Within HSE06 hybrid DFT, Ga2AlB2As5 in Cm, No. 8 (Cm order with 50% unlike pairs) (remark: doubtful: it includes the strain energy of another functional's geometry) is found to have a configurational energy relative to the ordered Cm structure containing 42% unlike pairs of -0.202 meV/atom.

MgZn3Se4 in Cc was studied in HSE06 hybrid DFT, where its configurational energy relative to the ordered Cm structure containing 42% unlike pairs equals -1.008 meV/atom.

HgIn2PbI3Cl in P1, No. 1 (P1 order with 40% unlike pairs) was studied in N12 (remark: doubtful: it includes the strain energy of another functional's geometry), where its configurational energy relative to the ordered Cm structure containing 42% unlike pairs equals 2.981 meV/atom.

Si3GeC4 in Cm, No. 8 (Cm order with 38% unlike pairs) was studied in r²SCAN+SOC (remark: doubtful: it includes the strain energy of another functional's geometry), where its configurational energy relative to the ordered Cm structure containing 42% unlike pairs equals -2.440 meV/atom.

Within HSE06+D3, W2MoSe3STe2 in P1, No. 1 (Cm order with 17% unlike pairs) is found to have a configurational energy relative to the ordered Cm structure containing 42% unlike pairs of -7.788 meV/atom.

Ga5NPAs3 in P1, No. 1 (P1 order with 45% unlike pairs) was studied in GFN1-xTB (tight binding), where its configurational energy relative to the ordered Cm structure containing 42% unlike pairs equals 0.280 meV/atom.

Within PBEsol0, Be2ZnCd2SSe4 in Cc (P1 order with 58% unlike pairs) (remark: doubtful: it includes the strain energy of another functional's geometry) is found to have a configurational energy relative to the ordered Cm structure containing 42% unlike pairs of -1.020 meV/atom.